First-principles data

## Pb2SSe (space group I41/amd), (110) surface, 4.2 Å film
optB88-vdW results
electron affinity (EA): 3.21 eV

## orthorhombic ordered CuIn0.5Al0.5Se2 (space group Fmm2)
PET-MAD-S 1.6 (machine-learned potential) results
volume: 23.0 A^3/atom